Computed values

Q: What does optB88-vdW//rev-vdW-DF2 give for the reaction Rh(acac)(cod)* → Rh(CH3C(O)CHC(CH2)O)(cod)* + H* on Rh(211) precovered with 7.9 NH per nm² (1.78 nm² cell, acac: acetylacetonate, cod: 1,5-cyclooctadiene) (remark: the same calculation in rev-vdW-DF2 missed its lab check on clean surfaces' barriers; any barrier to entering the layer is left out)?
A: The transition-state energy referenced to the vapour-phase reactant is -0.44 eV.